Relaxed structures from a DFT study of the gas-phase ligand exchange NbBr5 + SiH(CH3)3 → NbHBr4 + SiBr(CH3)3

They can include metastable forms and fragments. Learned potentials proposed many of the starting structures.

The reactants' complex (5 Br, 3 C, 10 H, 1 Nb and 1 Si atoms, singlet), relaxed in ωB97X-D3(BJ):
20
pbc="F F F"
Nb 2.211 0.904 1.144
Br 1.195 3.107 0.756
Br 2.451 -1.55 1.135
Br 0.78 0.676 3.13
Br 4.258 1.541 2.185
Br 2.918 0.899 -1.211
C -0.043 -1.216 -1.802
H -0.874 -1.765 -2.276
H 0.717 -1.945 -1.486
H 0.406 -0.552 -2.555
Si -0.686 -0.254 -0.353
H 0.514 0.416 0.281
C -1.74 1.199 -0.829
H -1.204 1.856 -1.531
H -2.669 0.859 -1.315
H -2.011 1.793 0.057
C -1.435 -1.322 0.965
H -2.29 -1.879 0.547
H -1.796 -0.719 1.811
H -0.703 -2.049 1.346
